Simulation summary

- zinc-blende gallium monophosphide, Ga-site Cu: DD-RSH-CAM nearest-neighbor Cu-P distance (charge state 0) 2.32 Å, Cu displacement from the ideal lattice site, charge state 0 0.05 Å, nearest-neighbor Cu-P distance (charge state -1) 2.33 Å, Cu displacement from the ideal lattice site, charge state -1 0.01 Å, nearest-neighbor Cu-P distance (charge state -2) 2.27 Å, Cu displacement from the ideal lattice site, charge state -2 0.01 Å